Calculated properties

We ran GGA-PBEsol on a neutral Mg vacancy (next to 8 Mg) in D03 Mg3Y (space group Fm-3m) (32-atom cell) and found that its D(E) averaged from about 0.4 eV below to about 0.4 eV above E_F is 0.534 states/eV per atom.
We ran GGA-PBEsol on Pd14InSb (space group P4/mmm, no. 123) and found that its D(E) averaged from about 0.4 eV below to about 0.4 eV above E_F is 1.103 states/eV per atom.
When In_{Mg} in MgY2Rh (space group P4/mmm, no. 123) (1 in 8) is calculated with r2SCAN meta-GGA, the D(E) averaged from about 0.4 eV below to about 0.4 eV above E_F is 0.669 states/eV per atom.
When V_{Hf}^{0} in hafnium(IV) telluride (space group P-3m1, no. 164) (under -2.4% of biaxial strain in the (0001) plane, 27-atom cell) is calculated with r2SCAN+rVV10 (remark: doubtful), the D(E) averaged from about 0.4 eV below to about 0.4 eV above E_F is 0.360 states/eV per atom.
When V_{Al}^{0} (site 1 of 2) in Ag2Al (space group Cm, no. 8) (36-atom cell) is calculated with DFT-LDA, the D(E) averaged from about 0.4 eV below to about 0.4 eV above E_F is 0.288 states/eV per atom.
When Bi_{Se} in ordered Sc2Se0.5Te2.5 (space group C2/m, no. 12) (1 in 4) is calculated with HSE06 hybrid DFT, the D(E) averaged from about 0.4 eV below to about 0.4 eV above E_F is 0.171 states/eV per atom.
We ran r2SCAN meta-GGA on a neutral Al vacancy (site 2 of 4) in ScHf3Al8 (space group P3m1) (36-atom cell) and found that its D(E) averaged from about 0.4 eV below to about 0.4 eV above E_F is 0.497 states/eV per atom.
When GeSi8C3 (space group Pmm2) is calculated with GGA-PBEsol, the D(E) averaged from about 0.4 eV below to about 0.4 eV above E_F is 0.145 states/eV per atom.
We ran r2SCAN meta-GGA on MnPd2Al4 (space group C2/m, no. 12) and found that its D(E) averaged from about 0.4 eV below to about 0.4 eV above E_F is 0.359 states/eV per atom, its spin polarisation in the vicinity of the Fermi level is -9.17 % and its maximum local spin moment is 3.607 μ_B.
We ran DFT-LDA on As substituting for S (site 4 of 8) in WMo2VS8 (space group P3m1) (1 in 24) and found that its D(E) averaged from about 0.4 eV below to about 0.4 eV above E_F is 0.260 states/eV per atom, its net spin magnetic moment per cell is 0.004 μ_B and its maximum local spin moment is 0.002 μ_B.
When W4Mo3C7 (space group P-6m2, no. 187) is calculated with GGA-PBEsol, the D(E) averaged from about 0.4 eV below to about 0.4 eV above E_F is 0.192 states/eV per atom, the G_H is 283.6 GPa, the polycrystalline Young's modulus (Hill) is 685.9 GPa, the elastic tensor component C11 is 708.8 GPa, the elastic tensor component C12 is 227.2 GPa and the elastic tensor component C13 is 184.1 GPa.
When Mg2Ga (space group P63/mmc, no. 194) is calculated with HSE06 hybrid DFT, the D(E) averaged from about 0.4 eV below to about 0.4 eV above E_F is 0.357 states/eV per atom.
We ran r2SCAN meta-GGA on Ba2PtPdGa6 (space group R-3m, no. 166) and found that its D(E) averaged from about 0.4 eV below to about 0.4 eV above E_F is 0.262 states/eV per atom.
When Au_{Ru} in NbRu2Cu (space group P4/mmm, no. 123) (1 in 16) is calculated with GGA-PBEsol, the D(E) averaged from about 0.4 eV below to about 0.4 eV above E_F is 0.815 states/eV per atom.
We ran HSE06 hybrid DFT on W3ReS4Se4 (space group Pmm2, no. 25) and found that its D(E) averaged from about 0.4 eV below to about 0.4 eV above E_F is 0.104 states/eV per atom, its spin polarisation in the vicinity of the Fermi level is 20.89 % and its maximum local spin moment is 0.453 μ_B.
We ran r2SCAN meta-GGA on Zn substituting for Cu in ErAuCu4 (space group F-43m) (25% Zn) and found that its D(E) averaged from about 0.4 eV below to about 0.4 eV above E_F is 0.684 states/eV per atom, its spin polarisation in the vicinity of the Fermi level is -43.05 %, its net spin magnetic moment per cell is 2.95 μ_B and its maximum local spin moment is 2.926 μ_B.